First-principles data

otherwise clean Si(001)-2×1 under −3.0% in-plane strain, reaction SiH2* → SiH* + H* (decomposition of an adsorbed fragment; the group's H moves to a surface Si atom that is two bonds from its site) bridging the two atoms of one dimer (Si and Si), 2.22 nm² slab cell by r2SCAN+rVV10 -> H-Si distance at the transition state (a bond that the reaction forms) 1.66 Å, Si-H distance at the transition state (a bond that the reaction breaks) 2.05 Å, lower bound on the transition state's imaginary frequency 790 cm-1